## SnGe5S2Te4 (Cm)
TASK results
remark: doubtful
electron effective mass m*: 0.23 m_e

## Al5PSb4 (Imm2)
GGA-PBEsol results
electron effective mass m*: 0.40 m_e

## Ge1 Li2 Se3 (Imm2)
r²SCAN results
electron effective mass m*: 0.36 m_e

## ordered Na$_{1.5}$Li$_{0.5}$Te (P-4m2)
TASK results
electron effective mass m*: 0.35 m_e

## LuCaPO (R-3m)
GGA-PBEsol results
electron effective mass m*: 1.62 m_e

## ordered In$_{0.25}$Al$_{0.75}$P$_{0.5}$Sb$_{0.5}$ (Cm)
HSE results
remark: doubtful
electron effective mass m*: 0.31 m_e

## Ag1 I4 Li2 Na1 (I-42m)
r²SCAN results
electron effective mass m*: 0.34 m_e

## GaAlBi₂O₆ (#8)
r²SCAN results
electron effective mass m*: 0.37 m_e

## In2 La1 Sb1 Te6 (Pm)
rVV10 results
electron effective mass m*: 0.22 m_e

## Mg1 O6 W1 Zn2 (R3)
LDA results
electron effective mass m*: 1.28 m_e

## SrAl2S2Se2 (Cccm)
HSE12s results
electron effective mass m*: 0.28 m_e

## NaScS2 (R3m)
MS2 results
electron effective mass m*: 0.89 m_e

## NaScS2O8 (P-3m1)
LDA results
electron effective mass m*: 1.10 m_e

## CuCdInS3 (Cm)
mBJ results
electron effective mass m*: 0.19 m_e

## Li2 O6 Te1 Ti1 (R3)
r2SCAN+D3(BJ)-ATM results
remark: doubtful
electron effective mass m*: 1.25 m_e

## Ag1 Cu1 In2 S2 Se2 (P1)
r²SCAN results
electron effective mass m*: 0.07 m_e